tetragonal NiCuAl2 (P4/mmm) / PBEsol / single-crystal elastic constant C13 132.0 GPa / single-crystal elastic constant C33 182.6 GPa / single-crystal elastic constant C44 117.7 GPa / ν_VRH 0.302 / longitudinal wave speed cL in a polycrystal 6.400 km s⁻¹ / vt (polycrystal) 3.411 km s⁻¹